Simulation summary

Within DFT-r2SCAN, LuAgSn (P63mc) is found to have a formation energy of -0.56 eV per atom. CrFeIr6 (Pmma) was studied in PET-OMat-S (machine-learned potential) (remark: not the ground state), where its formation energy equals -0.14 eV per atom. HfZr5Si3 (Amm2) was studied in TM, where its formation energy equals -0.84 eV per atom. Within DFT-PBEsol, ZrNiCu4 (F-43m) is found to have a formation energy of -0.18 eV per atom. ScInSe2 (R-3m) was studied in SevenNet-0 (machine-learned potential), where its formation energy equals -1.20 eV per atom. LaPtSiGe (Amm2) was studied in DFT-r2SCAN, where its formation energy equals -1.05 eV per atom. Ti3V3Pt2 (R32) was studied in MACE-MPA-0 (machine-learned potential), where its formation energy equals -0.54 eV per atom. ordered Sn2.5Si0.5N4 (Pm) was studied in PBEsol+D3(BJ), where its formation energy equals -0.15 eV per atom. BaPtGa2 (R-3m) was studied in DFT-PBEsol, where its formation energy equals -0.68 eV per atom. Within r²SCAN+D3(BJ), ordered TiS0.5Te1.5 (Pm) is found to have a formation energy of -1.01 eV per atom. SrCaPtAl (R3m) was studied in DFT-PBEsol, where its formation energy equals -0.63 eV per atom. ordered Ga0.75Al0.25P0.5Sb0.5 (P3m1) was studied in DFT-r2SCAN, where its formation energy equals -0.29 eV per atom. Within r²SCAN+D3(BJ), ordered Hf0.8Zr0.2S0.2Se1.8 (Cm) is found to have a formation energy of -1.60 eV per atom. Ba4Sr2AlGaO2 (I4/mmm) was studied in DFT (LDA), where its formation energy equals -1.29 eV per atom. B4PAsBiSb (Pm) was studied in revTPSS (remark: doubtful: it includes the strain energy of another functional's geometry), where its formation energy equals 0.37 eV per atom. MgZnSiO4 (Cm) was studied in LAK (remark: doubtful: it includes the strain energy of another functional's geometry), where its formation energy equals -2.54 eV per atom. BaY2NiO5 (Immm) was studied in r²SCAN+rVV10 (remark: not the ground state; doubtful: it includes the strain energy of another functional's geometry), where its formation energy equals -3.12 eV per atom. ScIBr (P21/m) was studied in rVV10, where its formation energy equals -1.63 eV per atom. Within rev-vdW-DF2, a sheet of AsSeCl (P3m1) (1 layer) is found to have a formation energy of -0.38 eV per atom. Within LAK, Sc2Pd2Sn (P4/mbm) (remark: doubtful: it includes the strain energy of another functional's geometry) is found to have a formation energy of -0.76 eV per atom. Within DFT-PBEsol, Pd2NiSn4 (R-3m) is found to have a formation energy of -0.40 eV per atom. Within PET-MAD-S 1.6+D3(BJ) (machine-learned potential), ordered In0.875Ga0.125Te0.5Se0.5 (Pm) is found to have a formation energy of -0.54 eV per atom. Mg3LaY2Zn6In3 (C2) was studied in SOGGA (remark: doubtful: it includes the strain energy of another functional's geometry), where its formation energy equals -0.30 eV per atom. Within DFT (LDA), BaSr2Te2S (C2/c) (remark: doubtful: it includes the strain energy of another functional's geometry) is found to have a formation energy of -1.88 eV per atom.